Within r2SCAN+rVV10, Pm-3m SmRh(110) on I4/mmm Bi2O2Te(103) (remark: this method failed a lab check: work of separation) is found to have a work of separation (WoS) of 2.16 J/m2.

Within r2SCAN+rVV10, Mg$_2$SiO$_4$(010) covered by SiO$_2$(001) (P4$_1$2$_1$2) is found to have a work of separation (WoS) of 2.59 J/m2, a minimum distance across the interface d$_{min}$ of 1.62 Å and an interfacial dipole shift of 3.29 eV.

Within r2SCAN+rVV10, Os(0001) on anti-CdI2-type Ta$_2$C(01$\bar{1}$1) is found to have an interfacial cleavage energy of 4.78 J/m2, a W$_{ad}$ (capped at 2γ_metal) of 4.78 J/m2, a wetting angle θ of 71.9 degrees and an interfacial separation of 2.22 Å.

VN(100) covered by WC(10$\bar{1}$0) was studied in r2SCAN+rVV10, where its work of separation (WoS) equals 3.87 J/m2, its minimum distance across the interface d$_{min}$ equals 2.17 Å and its contact potential difference V$_{CPD}$ equals 1.64 eV.

Within r2SCAN+rVV10, ZrGe$_2$(021) covered by Ni$_2$Si(101) is found to have a work of separation (WoS) of 2.92 J/m2, a minimum distance across the interface d$_{min}$ of 2.31 Å and a contact potential difference V$_{CPD}$ of 0.202 eV.

UN$_2$(110) covered by TiO$_2$(101) (I4$_1$/amd) was studied in r2SCAN+rVV10, where its work of separation (WoS) equals 1.31 J/m2, its minimum distance across the interface d$_{min}$ equals 2.10 Å and its interfacial dipole shift equals 1.99 eV.

ScAl$_3$N$_4$(010) [wurtzite (11-20)] covered by Mo$_2$N(101) was studied in r2SCAN+rVV10 (remark: this method failed a lab check: work of separation), where its work of separation (WoS) equals 3.00 J/m2.

Within r2SCAN+rVV10, BaSe$_3$(100) covered by BaMg$_2$P$_2$(0001), fit 2 is found to have a work of separation (WoS) of 1.08 J/m2, a minimum distance across the interface d$_{min}$ of 2.32 Å and an interfacial dipole shift of -1.17 eV.